PBEsol ΔSCF on r²SCAN+rVV10 geometries gives a surface Hf atom (bonded to 6 O, and to F of the adsorbate; 3.1 Å below the adsorbate-free surface's top heavy atom) beside intact adsorbed MoF6 on amorphous HfO2 surface with OH at an areal density of 6.7 nm⁻² (surface coverage 0.84 nm⁻²) (remark: its lab check passed, but had no case like this; one small patch, and a learned potential made the glass; partly dissociated, with a bond stretched by over 18%; its calibration, in a metal, may not carry over; a bond of the surface opens; less sure for a transition metal in a compound) a Hf 4f7/2 core ionization energy (relative to the vacuum level of the surface with no adsorbate, calibrated using one experimental peak) of 20.84 eV.